Simulation summary

At the PBE0-D3(BJ)//ωB97X-D3(BJ) level, the gas-phase electron-impact dissociative ionization CH2FBr + e⁻ → H⁺ + CHFBr + 2e⁻ shows a thermochemical threshold energy at 0 K of 17.68 eV.
At the harmonic transition-state theory on RPBE//rev-vdW-DF2 level, the reaction cyclo[C(C(C)(CH3))CHCHC(C)CHCH]* + O* → cyclo[C(C(C)(CH3))CHCC(C)CHCH]* + OH* on Ru(10-11) shows a log10 of the forward rate constant in s⁻¹ (200 °C, per site at unit coverages) of -3.7, a log10 of the forward rate constant in s⁻¹ (300 °C, per site at unit coverages) of -0.7, a log10 of the forward rate constant in s⁻¹ (400 °C, per site at unit coverages) of 1.3 and a log10 of the backward rate constant in s⁻¹ (300 °C, per site at unit coverages) of 5.6.
According to rev-vdW-DF2//r2SCAN+rVV10, the etch step *Hf + *OH + HCl(g) + H2O(g) → *Hf-Cl + H2O(g) + H2O(g) (HCl turning OH into H2O, with H2O as the proton's relay) on hydroxylated monoclinic HfO2(001), with 7.6 bridging OH per nm² (1.06 nm² cell) (remark: not checked against measurements; a better way to the gas may need less; no saddle was found) has an overall barrier (largest rise from any state to a later one, desorption included) of 1.79 eV.
At the optB86b-vdW on r2SCAN geometries level, vacancy-mediated Mg diffusion in WC (P-6m2) (substituting for W, as a complex with a vacant W site) (remark: the same calculation in r2SCAN missed its lab check; may not be converged with the cell's size) shows an activation energy of diffusion at a fixed vacancy concentration of 2.71 eV.
According to r2SCAN ΔSCF on HSE06 geometries, a Si atom (bonded to 2 O at 1.64 Å and 2 C at 1.88 to 1.91 Å; bonded to the added C; 1.2 Å into the amorphous SiO2 from the interface at the C face (000-1) of 4H-SiC) at interstitial C (charge 0; 2.2 Å into the amorphous SiO2 from the interface at the C face (000-1) of 4H-SiC) in a stack of SiO2 on the {0001} faces of 4H-SiC (remark: atoms' shifts narrowly missed their lab check; one small model of the interface; atoms move off their sites; the frozen core made Si's shifts 12% too large in test molecules; includes this model's interface dipole) has a core-level Si 2p binding-energy shift (relative to the mean line inside the 4H-SiC without the defect) of 1.18 eV.
At the r2SCAN+rVV10 level, HfO2:Co (Pca2₁, 6.25% cation-site substitution, 3.12% of O sites vacant for charge balance) (zero external stress, random alloy modelled by one Hf30Co2O62 SQS) shows a mean static permittivity (at fixed strain) of 20.7, a static permittivity along the long axis a (at fixed strain) of 18.6, a static permittivity along b (at fixed strain) of 21.5 and a static permittivity along the polar axis c (at fixed strain) of 21.9.
According to RPBE//rev-vdW-DF2, C2H4* → CH2CH* + H* on the Si/Ti-terminated C54-TiSi2(131) surface (lattice parameters a < b < c) (remark: not checked against measurements) has a reaction energy (each species adsorbed separately) of 0.16 eV.
At the r2SCAN+rVV10 level, centrosymmetric orthorhombic Hf0.5Zr0.5O2 (space group Pbcn) with 6.25% of the cations replaced by Sn and 1.56% of the O sites left vacant without charge compensation (zero external stress, random alloy modelled by one Hf15Zr15Sn2O63 SQS) shows a volume per cation site of 36.42 Å³.
According to r²SCAN, an O atom (bonded to 1 In and 3 Zn; 3.94 Å from the defect) at interstitial H (charge +1; as a hydroxyl; nearest metals Zn at 2.3 Å, Zn at 2.4 Å, Zn at 2.4 Å, Zn at 2.6 Å and Zn at 2.6 Å) in non-crystalline In-Zn oxide of metal composition In:Zn = 1:3 (remark: not checked against measurements; a learned potential made the glass; without the cell's charged background, about 0.2 eV higher per unit of positive charge; with the core hole its sign may differ) has an initial-state O 1s binding-energy shift (relative to its element's mean in the defect-free film) of 0.33 eV and an initial-state O 1s binding-energy shift (relative to the same atom without the defect) of 0.40 eV.
At the r2SCAN+rVV10//rev-vdW-DF2 level, CH2CHCH(ads) → CHCHCH(ads) + H(ads) on Si-terminated TaSi2(10-12) (remark: the same calculation in rev-vdW-DF2 missed its lab check) shows an activation barrier from the adsorbed reactant of 0.72 eV.
At the r²SCAN level, an extra Rh atom in FSG dielectric (SiOF) (7% F) (charge: +1, configurational average over supercells) (remark: not checked against measurements; the glass is a bond-switching model) shows a barrier to migrate 10 Å from its lowest site of 0.57 eV.
At the PBEsol on HSE06 geometries level, Si_N in β-Si3N4 (charge 0, spin 1/2, on the N site with 3 Si at a mean 1.73 Å, about C3h symmetry, nucleus: N with 3 Si at 1.71 to 1.74 Å, 3.04 Å from the atom with the most spin, mean of 6 alike) (remark: this charge is never the stable one) shows an isotropic ¹⁴N hyperfine coupling a of 5.16 MHz, an axial ¹⁴N hyperfine coupling b (A∥ = a + 2b) of 0.80 MHz, a quadrupole coupling eQVzz/h of ¹⁴N of -2.00 MHz and a net spin on the atom (in its Voronoi cell) of 0.017 electrons.
According to r2SCAN+rVV10, (Li, Hf)-codoped w-AlN with Li on 2.08% and Hf on 4.17% of cation sites (zero external stress, random alloy modelled by one Al45Hf2LiN48 SQS) has a mean Born effective charge of Al (perpendicular to c) of 2.55 e, a mean Born effective charge of Al (along c) of 2.71 e, a mean Born effective charge of Hf (perpendicular to c) of 3.42 e, a mean Born effective charge of Hf (along c) of 3.93 e, a mean Born effective charge of Li (perpendicular to c) of 0.90 e and a mean Born effective charge of Li (along c) of 0.97 e.
At the rev-vdW-DF2 level, Co(NO) adsorbed on the Co/Si termination of CoSi(100) (remark: this method missed its lab check) shows a formation energy (against Co(s), NH3(g), H2O(g) and H2(g)) of 2.23 eV.
According to harmonic transition-state theory on r2SCAN+rVV10//rev-vdW-DF2, the reaction Al(CH3CH(CH2)CH3)2(Cp)* → Al(CH3CH(CH2)CH3)2* + (Cp)* on Al-terminated Al3Ti(110) (remark: the same calculation in rev-vdW-DF2 missed its lab check on barriers) has a log10 of the forward rate constant in s⁻¹ (200 °C) of 9.7, a log10 of the forward rate constant in s⁻¹ (300 °C) of 10.2, a log10 of the forward rate constant in s⁻¹ (400 °C) of 10.5, a log10 of the backward rate constant in s⁻¹ (300 °C, per site at unit coverages) of 2.4 and a log10 of the reaction probability per collision from the gas (300 °C) of -1.4.
At the HSE level, B_Al in zinc-blende AlP (charge state q = 0) shows a distance from B to P (the 4 nearest P) of 2.08 Å and a stretching force constant between B and P (the 4 nearest P) of 4.6 eV/Å².